Calculated properties

We ran PBEsol on Co diffusion along the coincidence interface of Cu(111) with C-terminated 3C-SiC(-1-1-1) (matched at 13:9 surface cells, rotated by 13.9°, SiC strained by -1.4% and -1.4%) (remark: the same calculation in r2SCAN missed its lab check; an idealized interface) and found that its energy difference between substitutional Co and the most stable state of Co there is 0.00 eV and its relative stability of the Co_Cu–V_Cu pair (energy above the most stable Co state there) is 0.68 eV.